DFT results

* Mo_i in amorphous TeO2, charge +6, mean over cells' lowest sites: r2SCAN (remark: a learned potential made the glass) Mo Bader charge 2.83 e, net spin magnetization 0.0 Bohr magnetons
* Mg_Ga substituent at a Ga dangling-bond site with three N back-bonds near the SiO2/polar-Al0.25Ga0.75N interfaces, 0.6 Å into the Al0.25Ga0.75N from interface 1, the metal face, (0001), of Al0.25Ga0.75N against SiO2: HISS (remark: one site in one model; a metastable level in HSE06; includes a wider rearrangement of the stack; the same calculation in HSE06 missed its lab check) E(+1/0) − E_V, with E_V of Al0.25Ga0.75N 0.38 eV
* amorphous In-Zn oxide (In:Zn = 1:2), In atom (bonded to 5 O at 2.04 to 2.28 Å), defect-free, quenched sample 5: r2SCAN (remark: such values missed their lab check, which had only other elements; a learned potential made the glass; the sign means little, as η is near 1) nuclear quadrupole interaction constant C_Q(¹¹⁵In) -284 MHz, EFG asymmetry parameter η 0.91
* Al7N8Sc (#8), Pd substituting for Sc (Pd_Sc), an ordered alloy: r2SCAN nearest-neighbour Pd–N distance, charge state -1 2.13 Å, Pd displacement from the ideal lattice site, charge state -1 0.10 Å, nearest-neighbour Pd–N distance, charge state -2 2.13 Å, Pd displacement from the ideal lattice site, charge state -2 0.43 Å, nearest-neighbour Pd–N distance, charge state -3 2.15 Å, Pd displacement from the ideal lattice site, charge state -3 0.51 Å
* amorphous Ga-Zn-O with Ga:Zn = 1:1, Ga atom (bonded to 4 O; 3.88 Å from the defect) at an O vacancy (charge +2; the missing O was bonded to 2 Ga and 1 Zn; nearest metals Zn at 2.5 Å, Ga at 2.9 Å, Ga at 2.9 Å, Zn at 2.9 Å and Ga at 3.1 Å): HSE06 on r2SCAN geometries (remark: such values missed their lab check; a learned potential made the glass; includes a lasting rearrangement of the glass) gallium-71 quadrupolar coupling C_Q -6.9 MHz
* SiH4* → SiH3* + H*, Ni/Si-terminated NiSi(111), 1.3 iPr-amd nm⁻² precoverage, 1.54 nm² cell, iPr-amd: N,N'-diisopropylacetamidinate: harmonic transition-state theory on r2SCAN+rVV10//rev-vdW-DF2 (remark: the same calculation in rev-vdW-DF2 missed its lab check on clean surfaces' barriers; an adsorbed state may be short-lived; no saddle was found on the path) decadic logarithm of the forward rate coefficient in s⁻¹ at 200 °C 13.0, decadic logarithm of the forward rate coefficient in s⁻¹ at 300 °C 13.1, decadic logarithm of the forward rate coefficient in s⁻¹ at 400 °C 12.8
* ferroelectric orthorhombic hafnium(IV) oxide, Sc–Si complex (Sc_Hf–Si_Hf), charge 0, spin 1/2, about C1 symmetry, nucleus: Si with 6 O at 1.77 to 1.87 Å, part of the defect, 1.77 Å from the atom with the most spin: DD-PBE0 on HSE06 geometries (remark: a lower, rearranged state exists; the electron may be partly the host's own; the isotropic part lacks core polarization) Fermi-contact hyperfine coupling a for silicon-29 32.3 MHz, ²⁹Si dipolar hyperfine coupling T (A∥ = a_iso + 2T) -0.64 MHz
* bilayer of GaSe-type Ga2SeTe (Te-Ga-Ga-Se from the bottom) on GaSe-type Ga2SeTe (Se-Ga-Ga-Te from the bottom) with its upper layer shifted 1/6 of the cell's long diagonal from AbbA AccA stacking, sites lettered from the bottom, anions in capitals, AbbA BaaB is at 1/3: r2SCAN+rVV10 (remark: not checked against measurements) stacking energy relative to AbbA BaaB 48.43 meV per unit cell, spacing of the atomic planes bounding the van der Waals gap 3.996 Å
* elementary step AlH(CH3)2* ⟶ AlH(CH3)* + CH3* on Al3Ta(110) (Al termination) precovered with 8.6 CH3O/nm², 1.4 nm² cell: rev-vdW-DF2 (remark: this method missed its lab check on clean surfaces' barriers; the surface itself rearranges; the layer rearranges into a higher form than its reference, and a lower one may exist; an adsorbed state may be short-lived; the layer has a lower arrangement that the search missed; only an estimate, as no saddle converged) energy barrier for the surface reaction from the adsorbed initial state 1.11 eV
* TiSi2(001) (Strukturbericht C54, clean surface), surface Ti atom (bonded to 7 Si, and to O of the adsorbate; 0.1 Å below the adsorbate-free surface's top heavy atom; one of 2 alike) beside reacted SO2 (split into 2 × O (on Si and Ti) and S (on Si and Ti)), coverage 0.64 per nm²: r2SCAN ΔSCF on r2SCAN+rVV10 geometries (remark: its lab check passed, but had no case like this; the thin slab distorts; the surface is metastable, as it has a lower form; other products may be lower) E_B(Ti 2p3/2) − E_B(substrate Ti 2p3/2) 0.49 eV, Ti 2p3/2 BE shift from the substrate line (initial-state part only) 0.82 eV, final-state contribution to the Ti 2p3/2 core-level shift relative to the substrate peak -0.33 eV
* gallium monoarsenide (GaAs) (#216), Fe_Ga at the Ga core of the perfect 60° dislocation, Burgers vector 1/2⟨110⟩, line along ⟨110⟩, glide plane (111), core structure: glide set, with a 5/7 ring and a single period, one defect per 16.0 Å of line: HSE06 on r2SCAN geometries (remark: not checked against measurements) most stable charge state at the dislocation core with the Fermi level at mid-gap -1 e, thermodynamically stable defect charge state in bulk, midgap Fermi level -1 e, (0/-1) transition level above the bulk valence band maximum for the defect in bulk material 0.36 eV
* amorphous Ga-Zn oxide (Ga:Zn = 1:5), Zn atom (bonded to 4 O; to 5 O without the defect; 2.29 Å from the defect) at an O vacancy holding one H (charge +1; as H on metal; the missing O was bonded to 5 Zn; nearest metals Zn at 1.9 Å, Zn at 2.3 Å, Zn at 2.3 Å, Zn at 2.4 Å and Zn at 2.7 Å): r2SCAN (remark: not checked against measurements; a learned potential made the glass; without the cell's charged background, about 0.2 eV higher per unit of positive charge; with the core hole its sign may differ) initial-state ΔBE(Zn 1s) vs. the Zn mean in the defect-free film 0.18 eV, initial-state Zn 1s core-level binding energy shift relative to the same atom in the defect-free structure 0.45 eV